* Th2Ni3 [Cmcm], N at an interstitial site: r2SCAN net cell magnetic moment change ΔM for one added N atom 0.00 Bohr magnetons
* Pr4Sc3Ni3 [P63mc], N at an interstitial site: r2SCAN (remark: 4f moments left out) net cell magnetic moment change ΔM for one added N atom 0.00 Bohr magnetons
* TbCuSi [P63/mmc], interstitial N: r2SCAN (remark: 4f moments left out) net cell magnetic moment change ΔM for one added N atom 0.00 Bohr magnetons